First-principles data

r²SCAN predicts that cadmium on the antimony site (CdSb) in Ge2Nb5Sb (space group No. 69) (1 in every 4 substituted) has a substitution energy of 1.23 eV.
BLYP predicts that Al3Mn (space group No. 69) has a DOS within ~0.4 eV of E_F of 0.410 states/eV per atom, a spin polarization P close to the Fermi level of 1.82 % and a largest local spin magnetic moment μ_spin of 1.788 Bohr magnetons.
HISS gives the (110) surface of chalcopyrite AlLiTe2 (thickness t = 15.7 Å) a theoretical lowest direct band-gap energy E_dir of 3.254 eV.
r²SCAN gives the (100) surface of Cu2MnNi (space group No. 119) (thickness t = 5.4 Å) a magnetic moment of 1.22 Bohr magnetons per atom.
r2SCAN+rVV10 gives Ni3RuY4 (space group No. 123) (remark: doubtful: it includes the strain energy of another functional's geometry) a formation enthalpy of -0.35 eV per atom.
HSE06+D3(BJ) predicts that CrITe2 (space group No. 12) (remark: doubtful: it includes the strain energy of another functional's geometry) has a formation enthalpy of -0.57 eV per atom.
PBEsol gives the (10-10) surface of Hf6GaBi2 (space group P-62m) (6.6 Å film) a surface formation energy of 1.48 J/m².
HISS predicts that the (010) surface of B2FeMn (space group No. 38) (thickness t = 5.8 Å) has a DOS within ~0.2 eV of E_F of 0.141 states/eV per atom, a spin polarization P close to the Fermi level of 41.08 % and a largest local spin magnetic moment μ_spin of 3.844 Bohr magnetons.
r²SCAN predicts that Li2MnTeO6 (space group C2) has a largest local spin magnetic moment μ_spin of 2.622 Bohr magnetons.
PBEsol+DMFT gives the (100) surface of B4Mn2Mo (space group No. 71) (thickness t = 4.5 Å) a maximum long-time d-shell magnetic moment in the paramagnetic phase of 2.663 Bohr magnetons and a maximum equal-time d-shell moment of 3.042 Bohr magnetons.
PBEsol predicts that vanadium on the tungsten site in a sheet of Ag2Se4W (1 in every 4 substituted) (remark: doubtful) has a cell spin magnetic moment of 0.499 Bohr magnetons and a largest local spin magnetic moment μ_spin of 0.050 Bohr magnetons.
r²SCAN gives a neutral manganese vacancy defect (VMn) (site 1 of 2) in Mn3Rb2S4 (space group No. 12) (supercell size: 36 atoms) (remark: not the ground state) a cell spin magnetic moment of 53 Bohr magnetons and a largest local spin magnetic moment μ_spin of 4.345 Bohr magnetons.
SOGGA gives antimony on the sulfur site (SbS) (site 1 of 3) in BeLa3LuS7 (space group No. 173) (1 in every 14 substituted) a substitution energy of 3.72 eV.
mBEEF predicts that the (100) surface of Y3AsS2 (space group Immm) (7.9 Å film) has a DOS within ~0.2 eV of E_F of 0.463 states/eV per atom.
r²SCAN gives the (110) surface of CuGaNiRh (space group No. 216) (thickness t = 8.2 Å) (remark: doubtful) a DOS within ~0.2 eV of E_F of 0.708 states/eV per atom.
PBEsol+SOC gives a neutral copper vacancy defect (VCu) in As2Cu2U (space group No. 164) (supercell size: 30 atoms) a DOS within ~0.4 eV of E_F of 0.982 states/eV per atom, a cell spin magnetic moment of 9.433 Bohr magnetons, a largest local spin magnetic moment μ_spin of 1.612 Bohr magnetons and a maximum absolute site-resolved orbital moment m_orb of 2.222 Bohr magnetons.
r²SCAN gives Ge11Si5 (space group P3m1) a lattice constant a of 3.947 Å and a unit-cell parameter c of 25.93 Å.
PBEsol predicts that a neutral nitrogen vacancy defect (VN) (site 1 of 2) in Hf2Mo3N6Ti (space group No. 1) (supercell size: 36 atoms) has a DOS within ~0.4 eV of E_F of 0.351 states/eV per atom.
r2SCAN+rVV10 predicts that tin on the nickel site (SnNi) in ilmenite NiO3Ti (with 25% tin) (remark: not the ground state) has a theoretical widest DOS gap near the Fermi level E_F of 1.039 eV and a theoretical occupied-unoccupied gap of 1.039 eV.
HSE06 predicts that B12Hf (space group No. 225) has a DOS within ~0.4 eV of E_F of 0.084 states/eV per atom.
r²SCAN predicts that Ta2VFe (space group P4/mmm) has a DOS within ~0.2 eV of E_F of 0.691 states/eV per atom, a Fermi-surface average of v_F of 4.440 10⁵ m/s, a spin polarization P close to the Fermi level of 16.39 % and a largest local spin magnetic moment μ_spin of 1.307 Bohr magnetons.
PBEsol gives the (010) surface of Pt2Si3Y3 (space group No. 63) (thickness t = 10.3 Å) a surface formation energy of 1.18 J/m².
PET-OMat-S (machine-learned potential) predicts that zinc on the gallium site (ZnGa) in ordered In0.75Ga0.25P0.5Sb0.5 (space group No. 1) (1 in every 4 substituted) has a substitution energy of 0.21 eV.
r²SCAN predicts that Ba2I2MgS2 (space group No. 139) has an orientationally averaged effective hole mass (harmonic average) of 0.876 m_0, an isotropic shear modulus μ (Hill approximation) of 19.72 GPa, a VRH-averaged elastic modulus E of 49.60 GPa, a single-crystal elastic constant C11 of 70.49 GPa, a single-crystal elastic constant C12 of 29.19 GPa and a single-crystal elastic constant C13 of 17.40 GPa.
HSE06 gives rhombohedral CNi3 a DOS within ~0.4 eV of E_F of 0.360 states/eV per atom.
HSE12s gives the (10-10) surface of La2Sr (space group No. 164) (thickness t = 6.6 Å) a DOS within ~0.2 eV of E_F of 1.201 states/eV per atom.
HSE06 predicts that the (0001) surface of La2Pd6Zn (space group P-3m1) (11.7 Å film) has a theoretical bandgap energy of 0.00 eV.
r²SCAN predicts that the (010) surface of AsFrH (space group No. 12) (thickness t = 8.6 Å) has a film thickness measured between the outermost atomic centers of 5.898 Å and a shortest interatomic contact of 1.540 Å.
HSE06 predicts that AuIr2La3Mg3 (space group No. 189) has a DOS within ~0.2 eV of E_F of 0.574 states/eV per atom.
OFR2 predicts that Na substituting for V in orthorhombic CaVO3 (space group Pnma) (1 in 8) has a DOS within ~0.4 eV of E_F of 0.293 states/eV per atom.
r²SCAN gives the (110) surface of Au3MgZr2 (space group No. 123) (thickness t = 8.7 Å) a theoretical bandgap energy of 0.00 eV.
PET-MAD-S 1.6 (machine-learned potential) predicts that MgSc3Ir2 (space group P4/mmm) (remark: without LO-TO splitting) has an ω_max(Γ) of 313 cm⁻¹.